Simulation summary

AgAl4Si3Sr2 (space group #115) by DFT-r2SCAN -> mean net atomic charge of Sr from Bader analysis 1.36 e, mean net atomic charge of Ag from Bader analysis -1.50 e, mean net atomic charge of Al from Bader analysis 1.36 e, mean net atomic charge of Si from Bader analysis -2.21 e
Bi2Li4O5 (space group #2) by DFT-r2SCAN -> mean net atomic charge of Li from Bader analysis 0.89 e, mean net atomic charge of Bi from Bader analysis 1.67 e, mean net atomic charge of O from Bader analysis -1.38 e
HgNpO6Sr2 (space group #12) by DFT-r2SCAN -> mean net atomic charge of Sr from Bader analysis 1.64 e, mean net atomic charge of Hg from Bader analysis 1.08 e, mean net atomic charge of Np from Bader analysis 2.73 e, mean net atomic charge of O from Bader analysis -1.18 e
HfRuAl5 (space group P4/mmm) by DFT-r2SCAN -> mean net atomic charge of Hf from Bader analysis 0.98 e, mean net atomic charge of Ru from Bader analysis -4.63 e, mean net atomic charge of Al from Bader analysis 0.73 e
Ti3NbZn2 (space group Cmmm) by DFT-r2SCAN -> mean net atomic charge of Ti from Bader analysis 1.00 e, mean net atomic charge of Nb from Bader analysis -0.85 e, mean net atomic charge of Zn from Bader analysis -1.08 e
Ca4BiAs2 (space group I-42d) by r²SCAN+rVV10 -> mean net atomic charge of Ca from Bader analysis 1.38 e, mean net atomic charge of Bi from Bader analysis -1.70 e, mean net atomic charge of As from Bader analysis -1.91 e
LaMg6Zn2 (space group #123) by DFT-r2SCAN -> mean net atomic charge of La from Bader analysis 1.35 e, mean net atomic charge of Mg from Bader analysis 0.53 e, mean net atomic charge of Zn from Bader analysis -2.27 e
CaNi9Zn2 (space group #127) by DFT-r2SCAN -> mean net atomic charge of Ca from Bader analysis 1.36 e, mean net atomic charge of Ni from Bader analysis -0.21 e, mean net atomic charge of Zn from Bader analysis 0.27 e
TlHoTe2 (space group R-3m) by r²SCAN+rVV10 -> mean net atomic charge of Tl from Bader analysis 0.50 e, mean net atomic charge of Ho from Bader analysis 1.77 e, mean net atomic charge of Te from Bader analysis -1.14 e
AgCaF6Rh (space group #102) by DFT-r2SCAN -> mean net atomic charge of Ag from Bader analysis 0.83 e, mean net atomic charge of Ca from Bader analysis 1.71 e, mean net atomic charge of Rh from Bader analysis 1.68 e, mean net atomic charge of F from Bader analysis -0.70 e
Al8Ba3Sr (space group #160) by DFT-r2SCAN -> mean net atomic charge of Ba from Bader analysis 0.97 e, mean net atomic charge of Sr from Bader analysis 1.24 e, mean net atomic charge of Al from Bader analysis -0.52 e
SY2 (space group #129) by r²SCAN+rVV10 -> mean net atomic charge of S from Bader analysis -1.74 e
AlCrF5 (space group #71) by r²SCAN+U -> mean net atomic charge of Al from Bader analysis 2.65 e, mean net atomic charge of Cr from Bader analysis 1.65 e, mean net atomic charge of F from Bader analysis -0.86 e
Mg4N8NbTa3 (space group #166) by DFT-r2SCAN -> mean net atomic charge of Mg from Bader analysis 1.73 e, mean net atomic charge of Ta from Bader analysis 2.28 e, mean net atomic charge of Nb from Bader analysis 2.03 e, mean net atomic charge of N from Bader analysis -1.97 e
Ce2RhIn8 (space group P4/mmm) by DFT-r2SCAN -> mean net atomic charge of Ce from Bader analysis 1.21 e, mean net atomic charge of Rh from Bader analysis -0.99 e, mean net atomic charge of In from Bader analysis -0.18 e
Ba4Ga4Pd (space group #137) by DFT-r2SCAN -> mean net atomic charge of Ba from Bader analysis 1.07 e, mean net atomic charge of Pd from Bader analysis -1.03 e, mean net atomic charge of Ga from Bader analysis -0.81 e
CoMoO6Sr2 (space group #2) by r²SCAN+U -> mean net atomic charge of Sr from Bader analysis 1.64 e, mean net atomic charge of Co from Bader analysis 1.45 e, mean net atomic charge of Mo from Bader analysis 2.88 e, mean net atomic charge of O from Bader analysis -1.27 e
CoCu14Al (space group Amm2) by DFT-r2SCAN -> mean net atomic charge of Co from Bader analysis -0.30 e, mean net atomic charge of Cu from Bader analysis -0.10 e, mean net atomic charge of Al from Bader analysis 1.72 e
CrMnSc (space group #38) by DFT-r2SCAN -> mean net atomic charge of Sc from Bader analysis 1.42 e, mean net atomic charge of Cr from Bader analysis -0.65 e, mean net atomic charge of Mn from Bader analysis -0.77 e
CTa2Te2 (space group #164) by r²SCAN+rVV10 -> mean net atomic charge of Ta from Bader analysis 1.57 e, mean net atomic charge of C from Bader analysis -2.01 e, mean net atomic charge of Te from Bader analysis -0.57 e
In3Rh (space group #136) by DFT-r2SCAN -> mean net atomic charge of Rh from Bader analysis -0.91 e, mean net atomic charge of In from Bader analysis 0.30 e
Sr5ZnGa6S15 (space group Ama2) by DFT-r2SCAN -> mean net atomic charge of Sr from Bader analysis 1.59 e, mean net atomic charge of Zn from Bader analysis 0.97 e, mean net atomic charge of Ga from Bader analysis 1.30 e, mean net atomic charge of S from Bader analysis -1.11 e
Fe2P-type barium diiodide by r²SCAN+rVV10 -> mean net atomic charge of Ba from Bader analysis 1.52 e, mean net atomic charge of I from Bader analysis -0.76 e
AlGaSe3 (space group #36) by r²SCAN+rVV10 -> mean net atomic charge of Ga from Bader analysis 1.07 e, mean net atomic charge of Al from Bader analysis 2.21 e, mean net atomic charge of Se from Bader analysis -1.10 e
HfZrPd2Sn2 (space group Pm) by DFT-r2SCAN -> mean net atomic charge of Hf from Bader analysis 1.72 e, mean net atomic charge of Zr from Bader analysis 1.66 e, mean net atomic charge of Pd from Bader analysis -1.49 e, mean net atomic charge of Sn from Bader analysis -0.20 e
BaGa2Sr (space group #38) by DFT-r2SCAN -> mean net atomic charge of Ba from Bader analysis 1.09 e, mean net atomic charge of Sr from Bader analysis 1.28 e, mean net atomic charge of Ga from Bader analysis -1.19 e
LiYb4AuO8 (space group Cmmm) by DFT-r2SCAN -> mean net atomic charge of Li from Bader analysis 0.90 e, mean net atomic charge of Yb from Bader analysis 2.13 e, mean net atomic charge of Au from Bader analysis 1.03 e, mean net atomic charge of O from Bader analysis -1.31 e
Al7Cr (space group #225) by DFT-r2SCAN -> mean net atomic charge of Cr from Bader analysis -0.01 e, mean net atomic charge of Al from Bader analysis 0.00 e
YHf2N3 (space group P-3m1) by DFT-r2SCAN -> mean net atomic charge of Y from Bader analysis 1.75 e, mean net atomic charge of Hf from Bader analysis 2.12 e, mean net atomic charge of N from Bader analysis -2.00 e
Zr3MnSi2 (space group Pnma) by DFT-r2SCAN -> mean net atomic charge of Zr from Bader analysis 1.17 e, mean net atomic charge of Mn from Bader analysis -0.11 e, mean net atomic charge of Si from Bader analysis -1.70 e
Li3SnV4O12 (space group P1) by r²SCAN+U -> mean net atomic charge of Li from Bader analysis 0.91 e, mean net atomic charge of Sn from Bader analysis 2.54 e, mean net atomic charge of V from Bader analysis 2.23 e, mean net atomic charge of O from Bader analysis -1.18 e
Y6CuZn5 (space group Cmmm) by DFT-r2SCAN -> mean net atomic charge of Y from Bader analysis 1.50 e, mean net atomic charge of Cu from Bader analysis -1.60 e, mean net atomic charge of Zn from Bader analysis -1.48 e